We ran SG4 on neutral oxygen in an interstitial position in AuGa4La2Rh3 in P-4m2, No. 115 (30-atom cell) and found that its density of states within about 0.4 eV of the Fermi energy is 0.644 states/eV per atom.
We ran r2SCAN on MnRh2S4 in I41/amd, No. 141 and found that its largest local spin magnetic moment μ_spin is 4.182 μB.
We ran PBEsol on CoMn2Mo2V in C2/m, No. 12 and found that its atomic volume is 12.3 Å^3/atom.
We ran PBEsol on Cs2MgP2Pb in P-4m2, No. 115 and found that its atomic volume is 31.4 Å^3/atom.
When neutral interstitial lead in O8PbZr3 in I-42m, No. 121 (24-atom cell) is calculated with HSE06, the theoretical largest energy gap near the Fermi level is 2.440 eV and the theoretical HOMO-LUMO gap is 2.440 eV.
We ran HSE06 on the (010) surface plane of PSc3 in Pnma, No. 62 (12.4 Å film) (remark: doubtful: it includes the strain energy of another functional's geometry) and found that its surface energy γ is 1.59 J/m^2.
We ran HSE06 on the (100) surface plane of Ni6SeSnTe in I4mm, No. 107 (3.7 Å film) and found that its theoretical band gap E_g is 0.00 eV.
When the (010) surface plane of Al4As2GaSb3 in Cm, No. 8 (8.4 Å film) is calculated with LDA (remark: doubtful: it includes the strain energy of another functional's geometry), the surface energy γ is 0.73 J/m^2.
We ran HSE06 on the (11-20) surface plane of GePt2Y in P63/mmc, No. 194 (10.8 Å film) and found that its theoretical band gap E_g is 0.00 eV.
When a phosphorus dopant on an oxygen site in Li3Nb4O12Sr in Im-3, No. 204 (1 in 24) is calculated with HSE06, the energy of substitution is 5.89 eV.
We ran LDA on the (100) surface of GaAlN2 in Pca21 (13.6 Å film) (remark: doubtful: it includes the strain energy of another functional's geometry) and found that its surface energy γ is 2.16 J/m^2.
We ran r2SCAN+rVV10 on the (10-10) surface of BaNi2Si in P63/mmc (13.9 Å film) and found that its density of states within about 0.2 eV of the Fermi energy is 0.711 states/eV per atom.
When Cd4S3Se in P-4m2 is calculated with r2SCAN, the unit-cell edge length a is 4.204 Å and the unit-cell parameter c is 11.87 Å.
We ran mBEEF on AlPd2SbTi2 in I-42d, No. 122 and found that its theoretical band gap E_g is 0.64 eV.
In experiments on undoped Cu2HgSnSe4 (stannite, I-42m), the band gap is 0.17 eV (300 K, direct). When Be substituting for Sn in stannite Cu2HgSnSe4 in I-42m (1 in 4) is calculated with HSE06 (remark: doubtful: the moment doesn't fit the electron count, so bands are partly filled on this k-mesh), the theoretical largest energy gap near the Fermi level is 0.345 eV, the theoretical HOMO-LUMO gap is 0.000 eV, the total spin moment m_s of the cell is 1.25 μB and the largest local spin magnetic moment μ_spin is 0.066 μB.
When neutral lithium in an interstitial position in Hf2Se8SnZr in P2/m, No. 10 (24-atom cell) is calculated with rVV10, the maximum host-atom displacement is 0.288 Å.